Computed values

free-standing (011) slab of antipolar orthorhombic (Pbca) Hf0.5Zr0.5O2 with 3 cation layers, pristine surface, alternating planes of hafnium and zirconium, indexed using lattice parameters 10.0, 5.2 and 5.1 Å; HSE06 on r²SCAN+rVV10 geometries (remark: not checked against measurements; the film left that phase as it relaxed, and what it became depends on the search; the k-mesh can miss a band edge); ionisation potential referenced to the higher of the two faces' vacuum levels 7.78 eV; ionization potential (IP) at the face with the lower vacuum level 7.10 eV; χ (face with higher E_vac) 2.84 eV; electron affinity of the surface with the lower vacuum level 2.17 eV; calculated energy band gap (counting any surface states) 4.93 eV